1. post-reactive complex for RuOF4 + Al(CH3)2Cl → RuOClF3 + Al(CH3)2F (ligand exchange, gas phase), singlet spin state: ωB97X-D3(BJ) scissile Ru–F bond distance 2.09 Å, Mayer bond order (MBO) of the Ru–F bond cleaved during the reaction 0.41, scissile Al–Cl bond distance 4.73 Å, Mayer bond order (MBO) of the Al–Cl bond cleaved during the reaction 0.00, Ru–Cl separation for the bond created by the reaction 2.18 Å, Mayer bond order of the Ru–Cl bond formed in the reaction 1.15
2. RuO(CH3)2F2 + Al(CH3)3 → RuO(CH3)3F + Al(CH3)2F (gas-phase ligand exchange): ωB97X-D3(BJ) d(Ru-F) for the reacting bond of reactant 1 1.88 Å, Mayer's bond order for the reacting ruthenium-fluorine bond in the first-listed reactant 0.74, Hirshfeld charge of Ru in the first reactant 0.78 e, Al–C bond length (reacting bond, second reactant) 1.96 Å, Mayer bond index for the Al-C bond that reacts in the second reactant 1.05, net atomic charge of Al in the second reactant from Hirshfeld analysis 0.59 e
3. the reactant complex of the gas-phase protolysis RuF5 + (CH3)3CNH2 → Ru((CH3)3CNH)F4 + HF, quartet: ωB97X-D3(BJ) scissile Ru–F bond distance 1.85 Å, Mayer bond order (MBO) of the Ru–F bond cleaved during the reaction 0.86, scissile H–N bond distance 1.02 Å, Mayer bond order (MBO) of the H–N bond cleaved during the reaction 0.94, Ru–N separation for the bond created by the reaction 2.11 Å, Mayer bond order of the Ru–N bond formed in the reaction 0.59
4. ligand-exchange intermediate for RuOF4(g) + AlI3(g) → RuOF3I(g) + AlFI2(g), singlet state, old and new bonds both present: ωB97X-D3(BJ) scissile Ru–F bond distance 2.32 Å, Mayer bond order (MBO) of the Ru–F bond cleaved during the reaction 0.26, scissile Al–I bond distance 2.72 Å, Mayer bond order (MBO) of the Al–I bond cleaved during the reaction 0.48, Ru–I separation for the bond created by the reaction 2.63 Å, Mayer bond order of the Ru–I bond formed in the reaction 0.93
5. RuH(O)F3 + AlH3 → RuH2(O)F2 + AlH2F (gas-phase ligand exchange): ωB97X-D3(BJ) (remark: a species has a lower, rearranged form) d(Ru-F) for the reacting bond of reactant 1 1.85 Å, Mayer's bond order for the reacting ruthenium-fluorine bond in the first-listed reactant 0.79, Hirshfeld charge of Ru in the first reactant 0.88 e
6. the gas-phase protolysis RuF5 + HN(CH3)2 → Ru(N(CH3)2)F4 + HF: ωB97X-D3(BJ) d(Ru-F) for the reacting bond of reactant 1 1.83 Å, Mayer's bond order for the reacting ruthenium-fluorine bond in the first-listed reactant 0.89, Hirshfeld charge of Ru in the first reactant 1.02 e, H–N bond length (reacting bond, second reactant) 1.01 Å, Mayer bond index for the H-N bond that reacts in the second reactant 0.98
7. the gas-phase ligand exchange RuOF4 + BCl3 → RuOClF3 + BCl2F: ωB97X-D3(BJ) d(Ru-F) for the reacting bond of reactant 1 1.83 Å, Mayer's bond order for the reacting ruthenium-fluorine bond in the first-listed reactant 0.83, Hirshfeld charge of Ru in the first reactant 1.00 e, B–Cl bond length (reacting bond, second reactant) 1.74 Å, Mayer bond index for the B-Cl bond that reacts in the second reactant 1.33, net atomic charge of B in the second reactant from Hirshfeld analysis 0.16 e